First-principles data

| compound | case | theory | remark | result |
|---|---|---|---|---|
| a-SiN:H with 20 at.% H (Si44N62H26 model) | reaction Si-H + H2S → Si-SH + H2 of one molecule with one Si-H bond, at one 1.48 Å bond picked for a low transition state, with the attacked Si bonded to 1 H and 3 N, and the leaving H to 1 Si, with the molecule beside it, before it reacts | r²SCAN+rVV10 | the glass is a bond-switching model | distance of the departing hydrogen atom from the attacked silicon atom 1.48 angstrom; Si(attacked)–S(molecule) distance 5.00 angstrom; d(S_molecule–H_transferred) 1.36 angstrom; internuclear distance r between the leaving and transferred H atoms 4.11 angstrom |
| hydrogenated amorphous silicon carbide (SiC:H) with 42% H (modelled as Si40C44H60) | reaction Si-H + H2 → Si-H + H2 of one molecule with one Si-H bond, at one 1.47 Å bond picked for a low transition state, with the attacked Si bonded to 1 H and 3 C, and the leaving H to 1 Si, with the molecule beside it, before it reacts | r²SCAN+rVV10 | the glass is a bond-switching model | distance of the departing hydrogen atom from the attacked silicon atom 1.47 angstrom; separation between the Si under attack and the incoming molecule's attacking H 3.87 angstrom; distance between the attacking H of the molecule and the transferred H 0.75 angstrom; internuclear distance r between the leaving and transferred H atoms 3.10 angstrom |
| a-SiCN:H with 39 at.% H (modeled as Si36N22C28H54) | reaction Si-H + HBr → Si-Br + H2 of one molecule with one Si-H bond, at one 1.49 Å bond picked as typical, with the attacked Si bonded to 2 H and 2 C, and the leaving H to 1 Si, with the molecule beside it, before it reacts | r²SCAN+rVV10 | the glass is a bond-switching model | distance of the departing hydrogen atom from the attacked silicon atom 1.51 angstrom; Si(attacked)–Br(molecule) distance 4.13 angstrom; d(Br_molecule–H_transferred) 1.44 angstrom; internuclear distance r between the leaving and transferred H atoms 1.70 angstrom |